DFT results

* L12 MnPt$_{3}$ (No. 221): GGA-PBEsol (remark: doubtful) DOS spin polarization near E$_{F}$ 37.80 %
* LuH3 (P-3c1), neutral O interstitial, 24-atom cell: GGA-PBEsol calculated widest gap in the density of states around E$_{F}$ 0.756 eV, calculated HOMO-LUMO energy gap ΔE$_{HL}$ 0.756 eV
* hexagonal ordered Zr$_{0.5}$Ti$_{0.5}$B$_{2}$ (No. 191), (11-20) slab, 9.3 Å thick film: GAM work function 4.0 eV
* monoclinic Ag$_{2}$CuIn (No. 12): HSE near-Fermi-level density of states (DOS, window half-width ≈ 0.4 eV) 0.246 states/eV per atom